| formula | space group | functional | theoretical least direct gap [eV] |
|---|---|---|---|
| Tl₂AgI₃ | R3̄ | DFT-HSE06 | 3.29 |
| YOBr | R-3m | DFT-r2SCAN | 4.69 |